Calculated properties

| formula | case | theory | remark | result |
|---|---|---|---|---|
| amorphous phase of In-Ga-Zn-O with 10:1:1 cation stoichiometry | O atom (of a hydroxyl; neighbours In at 2.24 Å (which has 6 O), In at 2.28 Å (6 O), In at 2.36 Å (6 O); H at 0.974 Å; 0.97 Å from the defect) at interstitial H (charge +1; as a hydroxyl; nearest metals In at 2.5 Å, In at 2.6 Å, In at 2.7 Å, In at 2.9 Å and In at 3.1 Å), spectral broadening 1 eV, measured ZnO peak used as the energy calibration standard | r²SCAN with a full core hole | not checked against measurements; a learned potential made the glass; includes a lasting rearrangement of the glass | O K-edge XAS cross section at the maximum of the sole peak 1.50 Mb |
| amorphous In-Ga-Zn oxide (In:Ga:Zn = 4:2:3) | O atom (neighbours Ga at 1.89 Å (which has 4 O), Ga at 1.92 Å (5 O), In at 2.29 Å (5 O), In at 2.30 Å (6 O)), defect-free, quenched sample 1, 1 eV broadening, energy scale calibrated to ZnO's measured peak | r²SCAN with half a core hole | not checked against measurements; a learned potential made the glass | σ_peak (O K-edge absorption, 1st of 3 peaks) 1.16 Mb; O K-edge XAS intensity at the top of peak 2 of 3 (as a cross section) 1.09 Mb; photoabsorption cross-section σ at the 3rd of 3 O K-edge peaks 0.89 Mb |
| amorphous phase of In-Ga-Zn-O with 3:1:2 cation stoichiometry | O atom (neighbours Zn at 1.97 Å (which has 4 O), In at 2.10 Å (6 O), In at 2.16 Å (5 O), In at 2.31 Å (5 O)), quenched structure 1, no defects, broadening of 1 eV, energy axis shifted so the ZnO peak matches experiment | LAK with a full core hole on r²SCAN geometries | not checked against measurements; a learned potential made the glass | σ_peak (O K-edge absorption, 1st of 3 peaks) 1.00 Mb; O K-edge XAS intensity at the top of peak 2 of 3 (as a cross section) 0.68 Mb; photoabsorption cross-section σ at the 3rd of 3 O K-edge peaks 0.74 Mb |
| amorphous phase of In-Ga-Zn-O with 1:3:6 cation stoichiometry | O atom (neighbours Ga at 1.84 Å (which has 4 O), Ga at 1.87 Å (4 O), Zn at 2.01 Å (5 O)), quenched structure 1, no defects, broadening of 1 eV, energy axis shifted so the ZnO peak matches experiment | r²SCAN with half a core hole | not checked against measurements; a learned potential made the glass | σ_peak (O K-edge absorption, 1st of 3 peaks) 0.87 Mb; O K-edge XAS intensity at the top of peak 2 of 3 (as a cross section) 1.21 Mb; photoabsorption cross-section σ at the 3rd of 3 O K-edge peaks 0.59 Mb |
| underdense amorphous InGaZnO4 of density 5.24 g/cm³ | O atom (neighbours Ga at 1.88 Å (which has 4 O), Ga at 1.92 Å (5 O), In at 2.11 Å (4 O); 3.41 Å from the defect) at an O vacancy (charge 0; the missing O was bonded to 2 In and 2 Zn; nearest metals In at 1.8 Å, In at 2.2 Å, Zn at 2.5 Å and Zn at 2.6 Å), spectral broadening 1 eV, measured ZnO peak used as the energy calibration standard | LAK with a full core hole on r²SCAN geometries | not checked against measurements; a learned potential made the glass | σ_peak (O K-edge absorption, 1st of 5 peaks) 0.36 Mb; O K-edge XAS intensity at the top of peak 2 of 5 (as a cross section) 1.03 Mb; photoabsorption cross-section σ at the 3rd of 5 O K-edge peaks 0.92 Mb; absolute height of the 4th of 5 oxygen K-edge XAS peaks 0.65 Mb; absolute height of the 5th of 5 oxygen K-edge XAS peaks 0.40 Mb |
| amorphous In-Ga oxide (In:Ga = 1:1) | O atom (neighbours Ga at 1.83 Å (which has 4 O), Ga at 1.92 Å (4 O), In at 2.12 Å (5 O); 3.94 Å from the defect) at an O vacancy (charge +2; the missing O was bonded to 1 In and 2 Ga; nearest metals Ga at 1.7 Å, Ga at 1.8 Å, In at 2.1 Å, Ga at 3.0 Å and Ga at 3.2 Å), 1 eV broadening, energy scale calibrated to ZnO's measured peak | r²SCAN with a full core hole | not checked against measurements; a learned potential made the glass | σ_peak (O K-edge absorption, 1st of 3 peaks) 1.14 Mb; O K-edge XAS intensity at the top of peak 2 of 3 (as a cross section) 0.37 Mb; photoabsorption cross-section σ at the 3rd of 3 O K-edge peaks 0.33 Mb |
| amorphous Ga2O3 | O atom (neighbours Ga at 1.84 Å (which has 5 O), Ga at 1.93 Å (6 O), Ga at 2.12 Å (5 O), Ga at 2.15 Å (5 O)), defect-free, quenched sample 1, 1 eV broadening, energy scale calibrated to ZnO's measured peak | r²SCAN with half a core hole | not checked against measurements; a learned potential made the glass | σ_peak (O K-edge absorption, 1st of 3 peaks) 1.14 Mb; O K-edge XAS intensity at the top of peak 2 of 3 (as a cross section) 0.96 Mb; photoabsorption cross-section σ at the 3rd of 3 O K-edge peaks 1.14 Mb |
| amorphous In-Zn oxide (In:Zn = 1:3) | O atom (neighbours In at 2.08 Å (which has 5 O), Zn at 2.12 Å (5 O), Zn at 2.15 Å (4 O), In at 2.21 Å (5 O); 2.87 Å from the defect) at an O vacancy (charge +2; the missing O was bonded to 2 In and 2 Zn; nearest metals In at 1.6 Å, Zn at 2.8 Å, In at 2.8 Å, Zn at 3.2 Å and Zn at 3.2 Å), 1 eV broadening, energy scale calibrated to ZnO's measured peak | r²SCAN with a full core hole | not checked against measurements; a learned potential made the glass; includes a lasting rearrangement of the glass | σ_peak (O K-edge absorption, 1st of 3 peaks) 0.83 Mb; O K-edge XAS intensity at the top of peak 2 of 3 (as a cross section) 0.87 Mb; photoabsorption cross-section σ at the 3rd of 3 O K-edge peaks 0.78 Mb |
| amorphous phase of In-Ga-Zn-O with 1:2:1 cation stoichiometry | mean spectrum of 8 random O atoms, quenched structure 4, no defects, broadening of 1 eV, energy axis shifted so the ZnO peak matches experiment | r²SCAN with half a core hole | not checked against measurements; a learned potential made the glass | σ_peak (O K-edge absorption, 1st of 2 peaks) 1.00 Mb; O K-edge XAS intensity at the top of peak 2 of 2 (as a cross section) 0.98 Mb |
| amorphous phase of In-Ga-Zn-O with 1:1:2 cation stoichiometry | O atom (neighbours Ga at 1.84 Å (which has 5 O), Zn at 1.98 Å (4 O), In at 2.11 Å (5 O), In at 2.35 Å (6 O)), quenched structure 3, no defects, broadening of 1 eV, energy axis shifted so the ZnO peak matches experiment | r²SCAN with a full core hole | not checked against measurements; a learned potential made the glass | σ_peak (O K-edge absorption, 1st of 2 peaks) 1.07 Mb; O K-edge XAS intensity at the top of peak 2 of 2 (as a cross section) 0.61 Mb |
| amorphous In2O3 | O atom (neighbours In at 2.10 Å (which has 6 O), In at 2.19 Å (6 O), In at 2.19 Å (6 O)), quenched structure 4, no defects, broadening of 1 eV, energy axis shifted so the ZnO peak matches experiment | r²SCAN with half a core hole | not checked against measurements; a learned potential made the glass | σ_peak (O K-edge absorption, 1st of 5 peaks) 1.07 Mb; O K-edge XAS intensity at the top of peak 2 of 5 (as a cross section) 0.72 Mb; photoabsorption cross-section σ at the 3rd of 5 O K-edge peaks 1.08 Mb; absolute height of the 4th of 5 oxygen K-edge XAS peaks 0.41 Mb; absolute height of the 5th of 5 oxygen K-edge XAS peaks 0.49 Mb |
| amorphous phase of In-Ga-Zn-O with 5:1:6 cation stoichiometry | O atom (neighbours Zn at 2.02 Å (which has 4 O), In at 2.14 Å (5 O), Zn at 2.24 Å (5 O), In at 2.36 Å (6 O)), quenched structure 4, no defects, broadening of 1 eV, energy axis shifted so the ZnO peak matches experiment | r²SCAN with half a core hole | not checked against measurements; a learned potential made the glass | σ_peak (O K-edge absorption, 1st of 2 peaks) 1.13 Mb; O K-edge XAS intensity at the top of peak 2 of 2 (as a cross section) 0.91 Mb |
| amorphous phase of In-Ga-Zn-O with 1:3:2 cation stoichiometry | O atom (neighbours Ga at 1.82 Å (which has 4 O), Zn at 1.98 Å (5 O), In at 2.05 Å (5 O)), quenched structure 3, no defects, broadening of 1 eV, energy axis shifted so the ZnO peak matches experiment | LAK with a full core hole on r²SCAN geometries | not checked against measurements; a learned potential made the glass | σ_peak (O K-edge absorption, 1st of 4 peaks) 1.16 Mb; O K-edge XAS intensity at the top of peak 2 of 4 (as a cross section) 0.84 Mb; photoabsorption cross-section σ at the 3rd of 4 O K-edge peaks 0.42 Mb; absolute height of the 4th of 4 oxygen K-edge XAS peaks 0.44 Mb |
| amorphous phase of In-Ga-Zn-O with 1:1:4 cation stoichiometry | O atom (neighbours Zn at 1.92 Å (which has 4 O), Zn at 1.96 Å (4 O), Zn at 1.97 Å (4 O), Zn at 2.03 Å (4 O)), quenched structure 4, no defects, broadening of 1 eV, energy axis shifted so the ZnO peak matches experiment | r²SCAN with half a core hole | not checked against measurements; a learned potential made the glass | O K-edge XAS cross section at the maximum of the sole peak 1.23 Mb |
| amorphous phase of In-Ga-Zn-O with 5:1:3 cation stoichiometry | O atom (of a hydroxyl; neighbours Ga at 1.90 Å (which has 4 O), Zn at 1.99 Å (4 O); H at 0.966 Å; 0.97 Å from the defect) at interstitial H (charge +1; as a hydroxyl; nearest metals Ga at 2.4 Å, Zn at 2.5 Å, Zn at 2.6 Å, Zn at 3.1 Å and Ga at 3.2 Å), spectral broadening 1 eV, measured ZnO peak used as the energy calibration standard | LAK with a full core hole on r²SCAN geometries | not checked against measurements; a learned potential made the glass; includes a lasting rearrangement of the glass | σ_peak (O K-edge absorption, 1st of 3 peaks) 1.40 Mb; O K-edge XAS intensity at the top of peak 2 of 3 (as a cross section) 0.83 Mb; photoabsorption cross-section σ at the 3rd of 3 O K-edge peaks 0.43 Mb |
| amorphous In-Ga-Zn oxide (In:Ga:Zn = 4:1:1) | O atom (neighbours Ga at 1.90 Å (which has 5 O), In at 2.12 Å (5 O), In at 2.17 Å (5 O), In at 2.35 Å (5 O); 3.16 Å from the defect) at an O vacancy (charge +2; the missing O was bonded to 2 In and 2 Zn; nearest metals In at 2.0 Å, Zn at 2.4 Å, In at 2.7 Å, Zn at 2.8 Å and In at 3.4 Å), 1 eV broadening, energy scale calibrated to ZnO's measured peak | r²SCAN with half a core hole | not checked against measurements; a learned potential made the glass; includes a lasting rearrangement of the glass | σ_peak (O K-edge absorption, 1st of 3 peaks) 0.99 Mb; O K-edge XAS intensity at the top of peak 2 of 3 (as a cross section) 0.79 Mb; photoabsorption cross-section σ at the 3rd of 3 O K-edge peaks 0.86 Mb |
| amorphous In-Zn-O with In:Zn = 1:1 | O atom (neighbours In at 1.97 Å (which has 5 O), In at 2.08 Å (6 O), In at 2.12 Å (6 O); 3.8 Å from the defect) at an O vacancy (charge +2; the missing O was bonded to 3 In and 1 Zn; nearest metals In at 2.1 Å, Zn at 2.5 Å, In at 2.6 Å, In at 2.6 Å and In at 3.5 Å), spectral broadening 1 eV, measured ZnO peak used as the energy calibration standard | LAK with a full core hole on r²SCAN geometries | not checked against measurements; a learned potential made the glass; includes a lasting rearrangement of the glass | σ_peak (O K-edge absorption, 1st of 3 peaks) 0.98 Mb; O K-edge XAS intensity at the top of peak 2 of 3 (as a cross section) 0.64 Mb; photoabsorption cross-section σ at the 3rd of 3 O K-edge peaks 0.53 Mb |
| amorphous phase of In-Ga-Zn-O with 2:1:1 cation stoichiometry | O atom (neighbours Ga at 1.82 Å (which has 4 O), Zn at 1.88 Å (4 O), Zn at 2.01 Å (4 O), Ga at 2.22 Å (5 O); 3.53 Å from the defect) at an O vacancy (charge +2; the missing O was bonded to 2 In and 2 Zn; nearest metals Zn at 1.8 Å, Zn at 2.1 Å, In at 2.3 Å, In at 2.7 Å and Ga at 3.3 Å), spectral broadening 1 eV, measured ZnO peak used as the energy calibration standard | r²SCAN with half a core hole | not checked against measurements; a learned potential made the glass; includes a lasting rearrangement of the glass | σ_peak (O K-edge absorption, 1st of 3 peaks) 1.02 Mb; O K-edge XAS intensity at the top of peak 2 of 3 (as a cross section) 1.15 Mb; photoabsorption cross-section σ at the 3rd of 3 O K-edge peaks 0.51 Mb |
| amorphous In-Ga-Zn oxide (In:Ga:Zn = 3:1:1) | mean spectrum of 8 random O atoms, defect-free, quenched sample 4, 1 eV broadening, energy scale calibrated to ZnO's measured peak | r²SCAN with half a core hole | not checked against measurements; a learned potential made the glass | σ_peak (O K-edge absorption, 1st of 2 peaks) 0.89 Mb; O K-edge XAS intensity at the top of peak 2 of 2 (as a cross section) 1.04 Mb |
| amorphous phase of In-Ga-Zn-O with 2:1:2 cation stoichiometry | O atom (neighbours In at 2.09 Å (which has 5 O), In at 2.12 Å (4 O), In at 2.23 Å (6 O), In at 2.47 Å (7 O); 2.52 Å from the defect) at an O vacancy (charge 0; the missing O was bonded to 3 In; nearest metals In at 1.8 Å, In at 1.9 Å, In at 2.5 Å, In at 3.2 Å and Zn at 3.5 Å), spectral broadening 1 eV, measured ZnO peak used as the energy calibration standard | r²SCAN with a full core hole | not checked against measurements; a learned potential made the glass | σ_peak (O K-edge absorption, 1st of 3 peaks) 1.01 Mb; O K-edge XAS intensity at the top of peak 2 of 3 (as a cross section) 0.64 Mb; photoabsorption cross-section σ at the 3rd of 3 O K-edge peaks 0.38 Mb |